{"compound": "nitrogen vacancy with an added fluorine atom near the interface of SiO₂ deposited on the polar faces of GaN", "system": "3.9 Å from the SiO₂/Ga-face GaN(0001) interface (interface 1), on the GaN side", "method": "HSE06", "remark": "one site in one model; not checked against measurements", "F passivation (binding) energy vs. interstitial F at 4.9 Å depth in GaN, EF − E_VBM = 0 in GaN, positive if bound [eV]": 6.95, "E_bind(F) w.r.t. F_i 4.9 Å into GaN, positive if bound, EF = E_midgap of GaN [eV]": 4.78, "Eb (positive = bound) vs. F_i at 4.9 Å depth in GaN, EF = E_CBM of GaN [eV]": 2.36}